Computed values

hybrid DFT (HSE06) predicts that Nb replacing Hf in monoclinic HfO2 (spin magnetic moments of 0 and 1 μB in charge states +1 and 0, respectively) (remark: such values missed their lab check) has an emission linewidth at 0 K for electron capture by the +1 charge state of 0.57 eV.